Rb2OsF6 in Fm-3m, (110) surface, 12.2 Å film / HSE06 / maximum local spin moment 1.237 μ_B
Hf2CuGa2 in P4/mbm, (100) surface, 6.3 Å film / r2SCAN / work function Φ 3.9 eV
BSe in R-3m, No. 166, ultrathin sheet, 1-layer-thick film / HSE12 / EA 2.3 eV
Ga$_{2}$Ge$_{2}$O$_{7}$ (010) surface in P2$_{1}$/c, No. 14, film thickness 14.6 Å / HSE06 / ionization potential (IP) 8.9 eV
HfAgGe$_{2}$ in P4/nmm, No. 129 / r2SCAN+SOC (remark: doubtful: it includes the strain energy of another functional's geometry) / formation energy from the elements -0.3 eV per atom
NaCrSe$_{2}$ in P-3m1, No. 164, Ni incorporated on the Cr sublattice (Ni$_{Cr}$), on 1 of 9 sublattice sites / HSE06 / theoretical largest energy gap near the Fermi level 1.406 eV / theoretical HOMO-LUMO energy gap ΔE$_{HL}$ 0.232 eV / net magnetic moment of the simulation cell (spin only) 25 μ_B / maximum local spin moment 3.191 μ_B
Ba$_{2}$Sn$_{3}$O$_{8}$ in C2/m, No. 12 / rigid-ion Morse (force field) / G$_{VRH}$ 33.96 GPa / VRH-averaged elastic modulus E 90.43 GPa / Poisson's ratio (Voigt–Reuss–Hill average) 0.331 / aggregate compressional wave velocity V$_{P}$ 4.766 km s⁻¹ / transverse sound velocity v$_{t}$ of the polycrystalline aggregate 2.394 km s⁻¹ / Debye temperature Θ$_{D}$ from the average sound velocity 314.9 K
WMo$_{3}$Se$_{8}$ in Imm2, No. 44, neutral Se vacancy (V$_{Se}$) (site 3 of 4), calculated in a cell of 24 atoms / r2SCAN+rVV10 / average nearest-neighbor outward relaxation at the defect site -0.043 Å / maximum host-atom displacement 0.050 Å